HSE06 ΔSCF on r²SCAN+rVV10 geometries gives an N atom (bonded to 3 Si, and to Al of the surface) of intact adsorbed trisilylamine on bare α-Al2O3 (0001) substrate (coverage 0.73 per nm²) (remark: not checked against measurements; at best metastable, as a reacted form is lower) a N 1s CLS relative to N coordinated to 3 Si in an isolated SiH3(NSi2H6) molecule of -0.70 eV. DFT-r2SCAN predicts that the bcc-W(110)/IrAl(110) (CsCl structure) heterointerface (listed from the bottom up, matched at 4:2 surface cells, strained by up to 2.9%, close-packed rows parallel) (remark: an idealized interface) has an interface interlayer spacing, W below, IrAl above of 2.25 Å, a nearest-neighbour W–Al distance from the lower W to the upper IrAl of 2.72 Å and a nearest-neighbour W–Ir distance from the lower W to the upper IrAl of 2.72 Å.